We ran r2SCAN on tetragonal GdHf$_4$Fe$_5$ (space group P4/mmm) and found that its ΔH$_f$ is -0.01 eV atom⁻¹. We ran r2SCAN on monoclinic BeReN$_3$ (space group C2/m) and found that its ΔH$_f$ is -0.23 eV atom⁻¹. We ran r2SCAN+rVV10 on orthorhombic GeSiS (space group Cmcm) and found that its ΔH$_f$ is -0.25 eV atom⁻¹. When CuGaMoO5 (space group P4/nmm) is calculated with r2SCAN, the ΔH$_f$ is -1.64 eV atom⁻¹. When orthorhombic CuWF$_8$ (space group Pnma) is calculated with r2SCAN+rVV10, the ΔH$_f$ is -2.53 eV atom⁻¹. When trigonal Al$_2$HfN$_3$ (space group P3m1) is calculated with r2SCAN, the ΔH$_f$ is -1.70 eV atom⁻¹. When tetragonal Cu$_5$AlO$_3$S (space group P4mm) is calculated with r2SCAN+rVV10, the ΔH$_f$ is -0.83 eV atom⁻¹. We ran r2SCAN+rVV10 on 1T-PtSe2 (space group P-3m1) and found that its ΔH$_f$ is -0.44 eV atom⁻¹. When Mn3Fe3Si2B (space group P-62m) is calculated with r2SCAN, the ΔH$_f$ is -0.32 eV atom⁻¹. When monoclinic Ir$_4$B (space group P2$_1$/m) is calculated with r2SCAN, the ΔH$_f$ is -0.09 eV atom⁻¹. We ran r2SCAN on orthorhombic Ag$_2$CdGeO$_4$ (space group Pbcn) and found that its ΔH$_f$ is -1.09 eV atom⁻¹. When TeO2 (space group Pbcn) is calculated with r2SCAN, the ΔH$_f$ is -1.04 eV atom⁻¹. Experimentally, TeO2 (P41212) has a formation enthalpy of -77.69 kcal/mol (298 K).